Computed values

Eu3Pd4P4 (Pmmm, orthorhombic) by r2SCAN meta-GGA → ⟨q_Bader⟩(Eu) 1.44 e, ⟨q_Bader⟩(Pd) -0.40 e, ⟨q_Bader⟩(P) -0.69 e
YSc3P4 (Cmmm, orthorhombic) by r2SCAN meta-GGA → ⟨q_Bader⟩(Y) 1.82 e, ⟨q_Bader⟩(Sc) 1.72 e, ⟨q_Bader⟩(P) -1.75 e
Sc4CuC2Bi (P-6m2, hexagonal) by r2SCAN meta-GGA → ⟨q_Bader⟩(Sc) 1.64 e, ⟨q_Bader⟩(Cu) -1.16 e, ⟨q_Bader⟩(C) -2.24 e, ⟨q_Bader⟩(Bi) -0.90 e
TaFeRhGa (F-43m, cubic) by r2SCAN meta-GGA → ⟨q_Bader⟩(Ta) 1.23 e, ⟨q_Bader⟩(Fe) -0.20 e, ⟨q_Bader⟩(Rh) -1.18 e, ⟨q_Bader⟩(Ga) 0.15 e